Calculated properties

beta′-AgZn in Pm3̄m, shear strain of +1.5% between the [001] and [110] directions
functional: PBEsol
calculated energy band gap: 0.00 eV
measured: unstrained AgZn (phase not stated): band gap = 0 eV (metallic, no gap)

monoclinic selenium disulfide (SeS₂) in C2
functional: r2SCAN+rVV10
calculated energy band gap: 1.81 eV

tetragonal thorium germanate (ThGeO₄) in I4₁/a, +1.5% equibiaxial strain in (001), other strain components zero
functional: HSE03
calculated energy band gap: 5.60 eV

wurtzite AlN in P63mc, +0.75% shear strain between [0001] and [1-100]
functional: GW (G0W0@PBE)
calculated energy band gap: 5.78 eV
measured: unstrained AlN (hexagonal, P63mc): band gap = 5.9 eV (293 K)

GeSiO4 in P-421m, +1.5% uniaxial strain along [001]
functional: WC
calculated energy band gap: 2.78 eV

Sn2CO6 in C2
functional: HSEsol
calculated energy band gap: 3.05 eV

monoclinic H₂MnO₂ in C2/m
functional: PBE0
calculated energy band gap: 3.89 eV

rhombohedral CuAlAsCl in R3m, +2.4% (0001) biaxial strain
functional: HSE03
calculated energy band gap: 2.19 eV